Crystal & System & Theory & Remark & Result \\
\hline
gaseous PdOBr & name: bromooxopalladium & ωB97M-V//ωB97X-D3(BJ) & spin-contaminated & Br 4p contribution to the hole orbital after ionisation without geometry relaxation 92 %; Pd 4d contribution to the hole orbital after ionisation without geometry relaxation 6 %; root-mean-square (RMS) radius of the orbital from which the electron is removed in vertical ionization 1.4 angstrom \\
gas-phase dissociative ionization e⁻ + 1,2,4,5-C6H2F4 → C6H2F3⁺ (SMILES Fc1[c]cc(F)c(F)c1) + F + 2 e⁻ & parent molecule: 1,2,4,5-tetrafluorobenzene & ωB97M-V//ωB97X-D3(BJ) & - & 0 K thermochemical threshold energy 14.57 eV \\